Computed values

Formula, Space group, System, Theory, "Resistivity times mean free path, ρλ (mean over directions) [10⁻¹⁶ Ω m²]", "Resistivity times mean free path, ρλ (in the basal plane) [10⁻¹⁶ Ω m²]", "Resistivity times mean free path, ρλ (along c) [10⁻¹⁶ Ω m²]"
CoPd intermetallic, "R3̄m, no. 166", periodic 1/1 multilayer, GGA-PBE, 6.498, 5.941, 8.002